DFT results

Calculations on VPd$_3$ [P6$_3$/mmc, hexagonal] with PBEsol+DMFT yield a largest paramagnetic-state d-shell local moment at long times of 1.410 μB and a largest instantaneous d-shell moment m$_{inst}$ of 2.325 μB.
With DFT (r2SCAN), we obtain for FePtNi2 [P4/mmm] a DOS within ~0.4 eV of E$_F$ of 0.626 states/eV per atom, a spin polarization near the Fermi level of -59.95 % and a maximum local spin moment of 3.295 μB.
Calculations on a Te-on-S substitution (Te$_\text{S}$) (site 4 of 4) in Hg$_2$ZnS$_2$Se [Cm, monoclinic] (1 in 12) with DFT (LDA) (remark: doubtful: it includes the strain energy of another functional's geometry) yield a substitution energy of 0.8 eV.
Calculations on AuMn2N [R-3m, no. 166] with hybrid DFT (HSE06) yield a calculated E$_g$ of 0.0 eV.
With SevenNet-0 (machine-learned potential), we obtain for a Cd-on-Al substitution (Cd$_\text{Al}$) in BeAl$_2$SiN$_4$ [I-42m, tetragonal] (1 in 16) a substitution energy of 5.5 eV.
Calculations on Hf3Ta2NbC6 [P-1] with r²SCAN+SOC yield a DOS within ~0.4 eV of E$_F$ of 0.263 states/eV per atom.
With HSE06+D3(BJ), we obtain for a Br-on-Te substitution (Br$_\text{Te}$) in antimony telluride iodide [C2/m, monoclinic] (1 in 12) (remark: doubtful: it includes the strain energy of another functional's geometry) a substitution energy of 0.3 eV.
With hybrid DFT (HSE06), we obtain for the (11-20) surface of In5N2PAs2 [R3m] (7.9 Å film) a calculated E$_g$ of 1.1 eV.
Calculations on a P-on-O substitution (P$_\text{O}$) (site 1 of 4) in mullite-type Bi$_2$Fe$_4$O$_9$ (1 in 18) with DFT (r2SCAN) (remark: not the ground state; doubtful: the run may have ended in a false, metastable or unconverged electronic or spin state) yield a calculated largest eigenvalue gap in the neighborhood of the Fermi level of 0.268 eV and a calculated occupied-unoccupied gap of 0.268 eV. Experimentally, undoped Bi2Fe4O9 (Pbam) has a band gap of 2.1 eV (approximate value).
With hybrid DFT (HSE06), we obtain for an Ag-on-Pd substitution (Ag$_\text{Pd}$) in ScPdAuCu [I-4m2, tetragonal] (1 in 8) a DOS within ~0.4 eV of E$_F$ of 0.313 states/eV per atom.
With DFT (r2SCAN), we obtain for Ba$_4$SbBr$_5$ [C2/m, monoclinic] a calculated min. direct gap of 1.986 eV.
With r²SCAN+SOC, we obtain for a (110)-oriented Ti$_3$Ru surface [Fm-3m, cubic] (4.4 Å film) a calculated E$_g$ of 0.0 eV.
Calculations on BaPd2Ga [Pmmn] with hybrid DFT (HSE06) yield a calculated E$_g$ of 0.0 eV.
With DFT (PBEsol), we obtain for a Ni-on-Pt substitution (Ni$_\text{Pt}$) (site 1 of 4) in V$_2$Pt$_9$Ga [P4/mmm, tetragonal] (5.56% Ni) a DOS within ~0.4 eV of E$_F$ of 0.865 states/eV per atom, a spin polarization near the Fermi level of 47.58 %, a total magnetic moment per cell of 3.824 μB and a maximum local spin moment of 1.106 μB.
Calculations on a (110)-oriented Sc$_2$RuNi surface [P4/mmm, tetragonal] (11.2 Å film) with hybrid DFT (HSE06) (remark: doubtful: it includes the strain energy of another functional's geometry) yield a surface energy of 2.0 J/m².
Calculations on a neutral missing Au atom (v$_\text{Au}$) (4-fold site) in Ca$_2$Au$_3$InAl$_4$ [P-4m2, tetragonal] (30-atom cell, from the pure elements) with DFT (r2SCAN) yield a formation energy of 1.8 eV.
With MACE-MPA-0 (machine-learned potential), we obtain for a neutral missing Co atom (v$_\text{Co}$) (site 5 of 5) in NbCo$_3$ [P3m1, trigonal] (36-atom cell, Co-rich) (remark: not the ground state) a formation energy of 2.0 eV.
With DFT (LDA), we obtain for a (100) film of LaIr$_2$Al$_2$ (about 8 Å thick (on the ordered crystal's own axes)) a DOS within ~0.2 eV of E$_F$ of 0.563 states/eV per atom.
Calculations on a Se-on-S substitution (Se$_\text{S}$) (site 2 of 3) in HfSnS$_3$Te [P3m1, trigonal] (1 in 12) with r²SCAN+D3(BJ) (remark: doubtful) yield a DOS within ~0.4 eV of E$_F$ of 0.223 states/eV per atom.
Calculations on ScGaN$_2$ [R-3m, rhombohedral] with sX-LDA yield a calculated min. direct gap of 3.913 eV.
Calculations on Ca$_2$ZnCdAsP [Pm, monoclinic] with PBEsol+D3 (remark: doubtful: it includes the strain energy of another functional's geometry) yield an E$_{form}$ of -0.7 eV/atom.
Calculations on AcGaF$_6$ [R-3m, rhombohedral] with hybrid DFT (HSE06) yield a calculated E$_g$ of 8.6 eV.
Calculations on a (10-11)-oriented Fe$_5$Al$_2$ surface [R-3m, rhombohedral] (10.2 Å film) with DFT (PBEsol) yield a DOS within ~0.2 eV of E$_F$ of 0.879 states/eV per atom, a spin polarization near the Fermi level of -40.43 % and a maximum local spin moment of 2.680 μB.
With r²SCAN+rVV10, we obtain for a Si-on-Pt substitution (Si$_\text{Pt}$) in L12 PtNi$_3$ [Pm-3m, cubic] (1 in 8) a DOS within ~0.4 eV of E$_F$ of 1.021 states/eV per atom, a spin polarization near the Fermi level of -66.26 %, a total magnetic moment per cell of 20.29 μB and a maximum local spin moment of 0.852 μB.